Within RPBE//rev-vdW-DF2, the formation of HBr* and Zn* from ZnBr* and H* on Mo(110) (remark: this method puts whole depositions too far uphill) is found to have a ΔrE for separately adsorbed species of 1.96 eV. cyclo[CH2CH2CH2CH2CH2CH]* + * → cyclo[CH2CH2CH2CH2CHCH]* + H* over Ni(111) was studied in rev-vdW-DF2 (remark: not checked against measurements), where its ΔrE for separately adsorbed species equals -0.35 eV. Within rev-vdW-DF2, RhH(PF3)4* dissociation into RhH(PF3)3* and PF3* on P-precovered Rh(111) (5.1 P/nm²) (1.57 nm² cell) (remark: this method puts whole depositions too far uphill; the surface itself rearranges) is found to have a ΔrE for separately adsorbed species of -1.63 eV. the elementary step CH3CH2CHCH* → CH3CHCHCH* + H* on the Si-terminated (011) surface of PtSi (axes b < a < c) was studied in rev-vdW-DF2 (remark: not checked against measurements), where its ΔrE for separately adsorbed species equals -0.66 eV. the reaction MoCp2(NH)* → MoCp(NH)* + (Cp)* on Mo/N-terminated β-Mo2N(001) was studied in optB88-vdW//rev-vdW-DF2 (remark: this method puts whole depositions too far uphill; the program warned about an electronic state), where its ΔrE for separately adsorbed species equals -0.93 eV. Within optB88-vdW//rev-vdW-DF2, dissociation of adsorbed CH2OH into HCHO* and H* on Si-terminated Mo5Si3(110) (remark: not checked against measurements) is found to have a ΔrE for separately adsorbed species of -1.01 eV. The reaction Si-CH3 + H2 → Si-H + CH4 of one molecule with one Si-CH3 bond in amorphous Si36N22C28H54 (SiCN:H, [H] = 39 at.%) (lowest found in a search over such bonds) was studied in r2SCAN on r2SCAN+rVV10 geometries (remark: the same calculation in r2SCAN+rVV10 missed its lab check on reaction energies; the glass is a bond-switching model), where its ΔE_rxn (vs. free molecule + empty glass, by-product removed to the gas phase, negative = favourable) equals -0.83 eV. Within optB88-vdW//rev-vdW-DF2, scission of surface-bound CH2CO into surface-bound CH2 and CO on Ir(211) (remark: not checked against measurements) is found to have a ΔrE for separately adsorbed species of -1.28 eV.